Simulation summary

Within RPBE ΔSCF on r2SCAN+rVV10 geometries, a surface Mo atom (bonded to 10 Mo, and to Cl and Ti of the adsorbate; level with the adsorbate-free surface's top heavy atom; one of 4 alike) beside reacted TiCl4 (split into Cl2Ti (on Mo) and 2 × Cl (on Mo)) on uncovered (110) face of molybdenum (0.89 nm⁻² coverage) (remark: its lab check passed, but had no case like this; other products may be lower) is found to have a Mo 3d5/2 binding energy (referenced to the Fermi level, calibrated to one measured line) of 227.65 eV and a Mo 3d5/2 chemical shift referenced to the substrate's own Mo 3d5/2 line of -0.25 eV.